Simulation summary

Q: What does DFT-r2SCAN give for In-site Cr (Cr(In)) in InAs (charge +1, 2 unpaired electrons)?
A: The Cr displacement from the ideal lattice site is 0.00 Å.

Q: What does PBEsol ΔSCF on r2SCAN+rVV10 geometries give for a C atom (bonded to O and Ru, and to 2 Co of the surface) of intact adsorbed tricarbonyl(1,3-cyclohexadiene)ruthenium on Co(0001) (clean surface) (coverage 1.19 per nm²) (remark: not checked against measurements)?
A: The core-level C 1s binding-energy shift (relative to C bonded to O and Ru in gaseous Ru(chd)(CO)3, after adding the adsorbate-free surface's work function) is -2.33 eV.

Q: What does LAK on r2SCAN+rVV10 geometries give for MoTe2 (2H polytype, P63/mmc) containing 5.4×10²⁰ N atoms per cm³ on 2.08% of its Te lattice sites (bulk layered crystal, periodic array of neutral dopants, at the undoped r2SCAN+rVV10 lattice, no spin-orbit coupling) (remark: not checked against measurements; its carriers are neither clearly free nor bound; the valence band edge is ill-defined)?
A: The computed mean energy of the minority-spin in-gap impurity band above the valence band maximum is 0.34 eV, the computed lower edge of the minority-spin impurity band in the gap relative to the VBM is 0.28 eV, the computed energy from the top of the valence band to the top of the minority-spin impurity band within the bandgap is 0.40 eV, the occupation of the minority-spin impurity band in the band gap is 3 %, the N site-projected character of the minority-spin impurity band (IB) within the bandgap is 8 % and the combined contribution of the sites adjacent to the N dopant to the spin-minority defect band in the gap is 13 %.

Q: What does DFT-PBEsol give for the band of the torsion of OH bonded to Hf (one mode per cell) at the reacting site after the step O-Hf(OMe)3* + H2O → O-Hf(OH)(OMe)2* + MeOH (earlier: Hf(OMe)4 monomer binds at O-H and loses OMe as MeOH) on α-cristobalite SiO2(101) with 4.9 single silanols per nm² (1.6 nm² cell) (remark: such values missed their lab check in r2SCAN+rVV10; the product may have lower forms; less sure, as it couples to atoms that were held)?
A: The wave number (harmonic) is 438 1/cm.